Simulation summary

hybrid DFT (HSE06) predicts that NH₄Cu₂F₅·NH₃ (Cc) has an average altermagnetic spin splitting (HSE06) of 0.052 eV.

a test of r2SCAN+U's magnetic order (no splitting calculated) predicts that Ba₂CuO₃ (Immm) (remark: not an altermagnet) has an average altermagnetic spin splitting (HSE06) of 0.000 eV.

a test of r2SCAN+U's magnetic order (no splitting calculated) predicts that KFeF₄ (Pnma) has an average altermagnetic spin splitting (HSE06) of 0.000 eV.

hybrid DFT (HSE06) predicts that GeV2O5 (Fddd) has an average altermagnetic spin splitting (HSE06) of 0.050 eV.

a test of r2SCAN+rVV10's magnetic order (no splitting calculated) gives VTe₄ (P4/mcc) (remark: not an altermagnet) an average altermagnetic spin splitting (HSE06) of 0.000 eV.

a test of r2SCAN+U's magnetic order (no splitting calculated) gives LiCuVF₇ (C2/c) (remark: not an altermagnet, but too close in energy to one to be ranked) an average altermagnetic spin splitting (HSE06) of 0.000 eV.

a test of r2SCAN+U+rVV10's magnetic order (no splitting calculated) predicts that K4AgCuSiF12 (Immm) (remark: not an altermagnet) has an average altermagnetic spin splitting (HSE06) of 0.000 eV.

hybrid DFT (HSE06) predicts that Mn₂VO₅ (C2/c) has an average altermagnetic spin splitting (HSE06) of 0.082 eV.

a test of r2SCAN's magnetic order (no splitting calculated) predicts that AlOsO4 (P-1) (remark: not an altermagnet) has an average altermagnetic spin splitting (HSE06) of 0.000 eV.

a test of r2SCAN+U's magnetic order (no splitting calculated) predicts that CrAsO₄ (I4₁md) has an average altermagnetic spin splitting (HSE06) of 0.000 eV.

a test of r2SCAN's magnetic order (no splitting calculated) predicts that LiCrS₂ (P6₃mc) has an average altermagnetic spin splitting (HSE06) of 0.000 eV.

hybrid DFT (HSE06) gives rhombohedral FeF3 (R-3c) an average altermagnetic spin splitting (HSE06) of 0.014 eV.

a test of r2SCAN+U's magnetic order (no splitting calculated) predicts that ZnFeVO₄ (Imma) (remark: not an altermagnet) has an average altermagnetic spin splitting (HSE06) of 0.000 eV.

a test of r2SCAN+U's magnetic order (no splitting calculated) predicts that Li2Fe3O5 (Cmcm) has an average altermagnetic spin splitting (HSE06) of 0.000 eV.

a test of r2SCAN's magnetic order (no splitting calculated) gives CuFeVO₅ (Pnma) (remark: not an altermagnet) an average altermagnetic spin splitting (HSE06) of 0.000 eV.

hybrid DFT (HSE06) predicts that Bi₃FeO₆ (Cmc2₁) has an average altermagnetic spin splitting (HSE06) of 0.028 eV.